Simulation summary

Task: estimate the HSE06 result for manganese at the silicon position in zircon-type HfO4Si (remark: less sure for a partly filled d or f shell; a charge may not be stable; the host's gap may be too narrow; this method missed its lab check).
Answer: (+/2+) defect level above the top of the valence band 0.10 eV and (+/2+) defect level below the bottom of the conduction band 7.15 eV

Q: What does PBEsol on r2SCAN geometries give for interstitial H (4.0 Å into the electrode from the electrode's outer plane; nearest its centre are H at 0.0 Å, Ti at 2.0 Å and Al at 2.0 Å) in a stack of amorphous HfO2 film with Ti3AlC(001) top and bottom electrodes (remark: atoms' shifts narrowly missed their lab check; one small model of the interface; the stack's own moments are left out)?
A: The defect-induced Ti 2p BE shift without final-state effects (mean of 2 atoms 2.0 Å from the defect center) is -0.02 eV, the defect-induced Al 2p core-level binding-energy shift without final-state effects, for an individual atom 2.0 Å from the defect centre is 0.31 eV, the defect-induced Ti 2p core-level binding-energy shift without final-state effects, for an individual atom 2.1 Å from the defect centre is -0.01 eV, the defect-induced Ti 2p core-level binding-energy shift without final-state effects, for an individual atom 2.2 Å from the defect centre is -0.02 eV, the defect-induced Al 2p core-level binding-energy shift without final-state effects, for an individual atom 2.4 Å from the defect centre is 0.15 eV and the defect-induced C 1s BE shift without final-state effects (mean of 3 atoms 2.9 Å from the defect center) is 0.02 eV.

Task: estimate the r²SCAN result for an interstitial hydrogen atom in zinc-blende SZn (charge -1, C2v symmetry, local vibrational mode: the 3rd highest of 3, a bend or wag of H across its bonds to Zn and Zn).
Answer: harmonic wavenumber ν̃ 830 1/cm, harmonic frequency calculated in the 64-atom host supercell with one k-point 837 1/cm and harmonic wavenumber with deuterium substituted for the hydrogen atom of the defect 598 1/cm

Task: estimate the LDA result for Pbca HfO2 doped with 3.12% Sr on the cation sublattice, with 1.56% charge-compensating plus 3.12% uncompensated vacancies on the O sublattice (σ = 0, single SQS configuration, Hf31SrO61) (remark: not checked against measurements).
Answer: smallest of the three pseudocubic lattice parameters 4.956 Å, middle pseudocubic lattice parameter 5.010 Å and max(a_pc, b_pc, c_pc) 5.189 Å

Q: What does ωB97M-V without VV10//ωB97X-D3(BJ) give for gaseous NbF4(OtBu) (name: (tert-butoxo)tetrafluoroniobium) (remark: not checked against measurements)?
A: The isotropic static electronic polarizability is 14.2 Å³.

Task: estimate the r2SCAN+rVV10 result for a rearranged form of bare monoclinic ZrO2(001), after adsorbing 8.4 HBr per nm² (1.07 nm² cell) (remark: a rebuilt layer, which a real surface needn't reach).
Answer: number of severed backbonds in the slab cell 5

Q: What does RPBE on rescaled rev-vdW-DF2 geometries give for the I_Si defect 2.6 Å beneath the Si/Ti-terminated (0001) surface of Ti5Si3 (remark: the same calculation in rev-vdW-DF2 missed its lab check on pure metals; reference state: run without spin, though it may be magnetic)?
A: The segregation energy E_seg with respect to the same type of site at a depth of 5.1 Å (negative if this site is favoured) is -0.06 eV.

Task: estimate the RPBE result for hcp Ru (10-12)[1-210] symmetric tilt grain boundary containing V (1 solute atom per 0.69 nm²) (remark: the same calculation in r2SCAN missed its lab check).
Answer: energy change on moving the solute from a substitutional site in bulk Ru to the most stable segregation site -0.36 eV

Task: estimate the RPBE//rev-vdW-DF2 result for the bond-breaking step MoF5* → MoF4* + F* on silicon-precovered molybdenum (110), 10.7 Si nm⁻² (cell cross-section 1.12 nm^2) (remark: the top lies below the separated reactants or products).
Answer: TS energy vs. gas-phase reactant -1.69 eV and transition-state energy relative to that on the clean surface, both referenced to the gas phase 0.80 eV

Q: What does r²SCAN give for a Zn atom (bonded to 3 O; to 4 O without the defect; 3.38 Å from the defect) at an O vacancy holding one H (charge +1; as H on metal; the missing O was bonded to 1 In and 2 Ga; nearest metals Ga at 2.0 Å, In at 2.1 Å, Ga at 2.2 Å, Ga at 3.1 Å and In at 3.6 Å) in amorphous InGaZnO_x (In/Ga/Zn molar ratio 1/4/1) (remark: such values missed their lab check; a learned potential made the glass)?
A: The ⁶⁷Zn C_Q is 45.8 MHz and the η (EFG) is 0.78.

Task: estimate the RPBE//rev-vdW-DF2 result for HCOOH* → HCOO* + H* on Rh(111) precovered with 3.0 CH2CHCH2/nm² (cell cross-section 1.01 nm^2) (remark: not checked against measurements).
Answer: reaction energy for separately adsorbed reactants and products -0.54 eV

Q: What does rev-vdW-DF2 give for the band of the bend of GeH bonded to three Ge (2 modes per cell) at the reacting site after the step AsH3(g) → AsH2* + H* (at the two atoms of one dimer (bare Ge and bare Ge)) on clean Si(001)-2×1, with its top two layers of Ge (supercell cross-section 2.4 nm²) (remark: not checked against measurements; the product may have lower forms)?
A: The surface-normal component of the infrared intensity per cell is 0.7 km/mol.

Task: estimate the HSE06 result for Mo on In's site next to interstitial F in bixbyite In2O3 in Ia-3 (charge 0, spin 1, on the In site with 6 O at a mean 2.19 Å, about C1 symmetry, nucleus: In with 6 O at 2.13 to 2.22 Å, 3.35 Å from the atom with the most spin) (remark: rough, as it's sensitive to the k-mesh; the isotropic part lacks core polarization).
Answer: smallest-magnitude principal component of the indium-115 hyperfine interaction 79.9 MHz, intermediate-magnitude principal value of the ¹¹⁵In hyperfine tensor 80.0 MHz and largest-magnitude principal component of the indium-115 hyperfine interaction 83.5 MHz

Task: estimate the HSE06 result for O_i at the SiO2/Al0.25Ga0.75N interface for both polarities of Al0.25Ga0.75N (0.4 Å into the amorphous SiO2 from interface 2, the N face, (000-1), of Al0.25Ga0.75N against SiO2, bonded to 1 N + 1 Si at charge +1, bonded to 1 Al + 1 Ga + 1 Si at charge -2) (remark: one site in one model; a metastable level; not converged with the cell's size; this method missed its lab check).
Answer: -1/-2 trap level above the Al0.25Ga0.75N valence band edge 2.60 eV, trap depth below the Al0.25Ga0.75N conduction band edge, -1/-2 transition 1.12 eV, thermodynamic transition level ε(-1/-2) relative to the valence band maximum of amorphous SiO2 3.46 eV and separation between the amorphous SiO2 conduction-band edge and the -1/-2 trap level, E_C − E_t 4.01 eV

Task: estimate the r2SCAN on HSE06 geometries result for C on N's site next to C on N's site in h-BN in P63/mmc (at the measured lattice, charge +1, spin 1/2, about C2v symmetry, nucleus: N with 3 B at 1.42 to 1.46 Å, 2.56 Å from the atom with the most spin) (remark: in a test radical the isotropic part was over 25% off the all-electron value).
Answer: isotropic part of the nitrogen-14 hyperfine tensor 7.45 MHz and ¹⁴N dipolar HFCC A_dip (A∥ = A_iso + 2A_dip) 6.48 MHz

Task: estimate the PBEsol (partly with r2SCAN force constants) + T-matrix and Boltzmann transport result for lead at the gallium position in GaInO4Zn in R3m, no. 160 (single-mode RTA at T = 300 K, ordered approximant, net defect charge +1 e, 1×10²⁶ defects/m³, e-ph scattering omitted) (remark: the same calculation in r2SCAN missed its lab check on dopants that give free carriers; the defect's scattering is probably a little low; the real, disordered material conducts heat much less well).
Answer: frequency up to which the spectral thermal conductivity integrates to 50% of κ_lat 1.3 THz and phonon MFP Λ at κ_cum/κ_L = 50% 200 nm